ZrO2 (polar orthorhombic Pca2₁) doped with Ga on 6.25% of the cation sublattice and charge-balanced by vacancies on 1.56% of O sites ((001)-oriented film at -2% epitaxial strain, biaxial, one Zr30Ga2O63 special quasirandom structure, uniform switching in which polar layers become spacers and vice versa) was studied in r2SCAN+rVV10, where its mean anion–cation relative displacement equals 0.504 Å and its path-averaged effective charge of an anion equals -2.05 e. The Zr-Y pair (Zr_Al–Y_Al) in aluminum nitride (AlN) (charge -1, spin 1, about Cs symmetry, nucleus: Al with 4 N at 1.83 to 1.90 Å, 3.2 Å from the atom with the most spin, mean of 2 alike) was studied in HSE (remark: sensitive to the k-mesh; the isotropic part lacks core polarization), where its ²⁷Al principal hyperfine constant Aii (smallest in magnitude) equals 12.1 MHz, its principal ²⁷Al hyperfine coupling of second-largest magnitude equals 12.8 MHz and its largest-magnitude principal value of the ²⁷Al hyperfine tensor equals 15.0 MHz. WBr on Si-terminated tetragonal WSi2(112) with 14.5 preadsorbed Si atoms/nm² (periodic surface cell of 1.24 square nanometres) was studied in rev-vdW-DF2 (remark: the surface itself rearranges; the layer rearranges into a lower form than its reference; the search may have missed a lower arrangement of the layer), where its sum of net atomic Bader charges over the adsorbate equals -0.03 e, its ΔΦ_ads equals 0.16 eV and its upper end of the adsorbate's harmonic vibrational spectrum equals 227 1/cm. heavily carbon-doped BP (F-43m, 2.7×10²¹ dopant atoms/cm³ on 6.25% of the boron sites) (without spin-orbit coupling, periodic arrangement of neutral dopant atoms, undoped bulk r2SCAN cell dimensions) was studied in HSE06 on r2SCAN geometries (remark: this method missed its lab check), where its theoretical bandgap shift of the undoped host with the same number of added electrons and a uniform compensating background equals -0.070 eV, its optical effective mass m*_opt of the dopant-free host with as many extra electrons and a uniform neutralizing background equals 0.426 m_0 and its Drude plasma frequency of the pristine host with the same electron concentration and a uniform compensating background equals 2.95 eV. Within HSE, the H-Y pair (H_i–Y_Hf) in ordered Hf0.5Zr0.5O2 (space group Pc) (polar orthorhombic phase, Hf and Zr in alternate (001) planes, charge +1, spin 1/2, about C1 symmetry, nucleus: Hf with 7 O at 2.07 to 2.16 Å and 1 H at 2.42 Å, 3.22 Å from the atom with the most spin) (remark: the isotropic part lacks core polarization) is found to have an isotropic component of the ¹⁷⁷Hf hyperfine tensor of -5.41 MHz and an axial part (A∥ − A_iso)/2 of the ¹⁷⁷Hf hyperfine tensor of -0.17 MHz. Within optB88-vdW//rev-vdW-DF2, CoH(PF3)4 adsorbed on Si-terminated CoSi2(111) precovered with 6.1 Si per nm² (1.49 nm² cell) (remark: the same calculation in rev-vdW-DF2 missed its lab check on clean surfaces) is found to have an energy of adsorption (negative = exothermic) of -0.92 eV and an E_ads − E_ads(clean surface), positive if weaker of -0.17 eV. a freestanding (110)-oriented tetragonal ZrO2 (P42/nmc) thin film with a thickness of 6 cation layers (indexing cell 3.6 Å × 3.6 Å × 5.2 Å, HF uptake of 2 per 26 Å² per side) was studied in LDA on r2SCAN+rVV10 geometries (remark: not checked against measurements; it may have no barrier to the lower form; only metastable), where its γ_surf (mean of both faces, relative to the crystal and free HF at 0 K) equals -1.2 J m⁻² and its relative energy ΔE taking the bulk m-phase (P21/c) and isolated HF at 0 K as zero equals -277.3 meV per cation. A hydroxyl's O at interstitial H (charge +1) in amorphous indium gallium zinc oxide with an atomic ratio of In:Ga:Zn = 2:1:1 was studied in LAK on r2SCAN geometries (remark: such values missed their lab check; a learned potential made the glass; some sites aren't minima in HSE06; some sites include a lasting rearrangement of the glass), where its 33-site mean of the magnitude of C_Q = eQV_zz/h for O-17 equals 5.51 MHz, its min abs(C_Q) of ¹⁷O over 33 sites equals 3.23 MHz, its ¹⁷O NMR quadrupolar coupling magnitude abs(C_Q), highest of 33 sites equals 7.32 MHz, its 1σ spread in the magnitude of C_Q(¹⁷O) across 33 sites equals 1.03 MHz, its mean magnitude of the ¹⁷O quadrupolar coupling constant C_Q over the 7 sites coordinated by 2 In and 1 Zn equals 5.36 MHz and its ⟨abs(C_Q)⟩ of ¹⁷O over 8 sites bonded to 3 In equals 5.95 MHz. the gas-phase dissociative electron attachment e⁻ + V(O)Et3 → VEt3⁻ (rearranged) + O was studied in r2SCAN-D4//ωB97X-D3(BJ) (remark: not checked against measurements), where its thermodynamic threshold energy at 0 K equals 6.26 eV. The vacancy-vacancy pair (V_O–V_O) in zircon-type ZrSiO4 (charge -3, spin 1/2, about C1 symmetry, nucleus: O with 1 Si at 1.70 Å and 2 Zr at 2.10 to 2.20 Å, 3.8 Å from the atom with the most spin) was studied in HSE, where its isotropic hyperfine parameter a for ¹⁷O equals -13.9 MHz, its anisotropic ¹⁷O hyperfine coupling constant b (A∥ = a + 2b) equals -1.75 MHz, its net unpaired spin inside the atomic Voronoi polyhedron equals 0.012 electrons, its s-orbital spin population in the atom's PAW sphere equals 0.002 electrons and its site-projected net spin of p character (PAW sphere) equals 0.007 electrons. Within HSE, a Hf atom (bonded to 6 O at 1.95 to 2.29 Å; 2.4 Å from the defect's centre; 3.5 Å into the amorphous HfO2 from the interface) at an O vacancy (charge +2; 5.1 Å into the amorphous HfO2 from the interface) in a stack of a-HfO2/a-Al2O3 stack (remark: one small model of the interface; includes a wider rearrangement of the stack) is found to have a q_IAO(Hf) in the ground state of 1.57 e. a Ga vacancy near the SiO2/Al0.25Ga0.75N interface, polar faces (0.8 Å into the Al0.25Ga0.75N from interface 1, the metal face, (0001), of Al0.25Ga0.75N against SiO2, at a site bonded to 3 N + 1 O) was studied in r²SCAN (remark: one site in one model; includes a wider rearrangement of the stack; not converged with the cell's size; the same calculation in HSE06 missed its lab check), where its Hubbard U of the defect level, U_eff, with q = 0 as the middle charge state equals -0.03 eV, its Hubbard U of the defect level, U_eff, with q = -1 as the middle charge state equals -0.28 eV and its Hubbard U of the defect level, U_eff, with q = -2 as the middle charge state equals 0.89 eV. Within ωB97X-D3(BJ), gaseous WCl5(OSiMe3)⁻ (doublet, anion of: pentachloro(trimethylsiloxo)tungsten) is found to have a maximum Cl-W-O angle of 176 °. Within B3LYP-D4/C-PCM, the first intermediate in the aqueous cleavage of the Si-O bond of Si(OH)3-OAl(OH)3⁻ (a cluster model of a silicate of Al) by F⁻ (3 further explicit waters, etchant at 1 mol/L, associative path; at this point: adduct) (remark: continuum solvation is poor at so high a charge) is found to have a distance between the central Si and the leaving O of 1.629 Å, a Si-F bond length (entering group) of 1.894 Å and an angle between the newly bound group and the leaving group at the reaction center of 89 °. The etch step (*O)2SiF2 + HCl(g) + H2O(g) → (*O)SiClF2 + *OH + H2O(g) (HCl breaking the Si-O back bond, with H2O as the proton's relay; once the site has reacted with 1 HF) on SiO2(101) (α-cristobalite) with a surface hydroxyl density of 4.9 nm⁻² in the form of single silanols (in-plane supercell area: 1.63 nm2) was studied in r2SCAN+rVV10 (remark: not checked against measurements; a proton is already shared or passed in the adsorbed state), where its coadsorption energy of the two molecules before reaction (negative = bound) equals -1.03 eV. Within HSE06 on r2SCAN geometries, a Ga atom (bonded to 5 O; 3.58 Å from the defect) at interstitial H (charge -1; as H on metal; nearest metals Ga at 1.5 Å, Ga at 2.6 Å, Ga at 3.4 Å, Ga at 3.4 Å and Ga at 3.5 Å) in amorphous Ga2O3 (a-Ga2O3) (remark: such values missed their lab check; a learned potential made the glass; usually not the lowest form at this charge) is found to have a ⁷¹Ga NMR quadrupolar coupling parameter C_Q of -9.5 MHz.